We ran HSE06@PBE on a sheet of CdGeI4 in Pm, no. 6 (1-layer-thick film) and found that its E_vac − E_CBM is 3.62 eV.
When In(Cl)⁰ in Pd3In2PCl in R3m, no. 160 (supercell size: 28 atoms) is calculated with GGA-PBEsol, the density of states within about 0.4 eV of the Fermi energy is 0.392 states/eV per atom.